Simulation summary

- Hf5ZrRu6 in Cmmm: r2SCAN meta-GGA Re ε_r at 633 nm wavelength 7.2, ε_2 at 633 nm 24
- Ba3Pd4In4 in #217: r2SCAN meta-GGA Re ε_r at 633 nm wavelength -2.1, ε_2 at 633 nm 9.1
- YMg5Pt in #63: r2SCAN meta-GGA Re ε_r at 633 nm wavelength -15, ε_2 at 633 nm 16
- PrTi2Al20 in Fd-3m: r2SCAN meta-GGA Re ε_r at 633 nm wavelength -18, ε_2 at 633 nm 27
- CaCu6Sb4 in #174: r2SCAN meta-GGA Re ε_r at 633 nm wavelength -2.0, ε_2 at 633 nm 20
- Rh2SbTe in #187: r2SCAN meta-GGA Re ε_r at 633 nm wavelength -5.2, ε_2 at 633 nm 12
- MgCu4P3 in P4/mmm: r2SCAN meta-GGA Re ε_r at 633 nm wavelength 8.9, ε_2 at 633 nm 12
- MoNi6Al in P4/mmm: r2SCAN meta-GGA Re ε_r at 633 nm wavelength -9.9, ε_2 at 633 nm 37
- HfAu in P4/nmm: r2SCAN meta-GGA Re ε_r at 633 nm wavelength 8.4, ε_2 at 633 nm 18
- HfRhAl in #189: r2SCAN meta-GGA Re ε_r at 633 nm wavelength 7.5, ε_2 at 633 nm 23
- SrAcPt2 in Amm2: r2SCAN meta-GGA Re ε_r at 633 nm wavelength 5.6, ε_2 at 633 nm 15
- PdZn2Al in #123: r2SCAN meta-GGA Re ε_r at 633 nm wavelength -13, ε_2 at 633 nm 19
- CaLa2Ga3 in #123: r2SCAN meta-GGA Re ε_r at 633 nm wavelength -7.6, ε_2 at 633 nm 31
- Rb2Sn2BiP in P3m1: r2SCAN+rVV10 Re ε_r at 633 nm wavelength 15, ε_2 at 633 nm 5.2
- PrPd2Si in #62: r2SCAN meta-GGA Re ε_r at 633 nm wavelength -0.37, ε_2 at 633 nm 21
- MgPt2Zn in I4/mmm: r2SCAN meta-GGA Re ε_r at 633 nm wavelength -6.9, ε_2 at 633 nm 16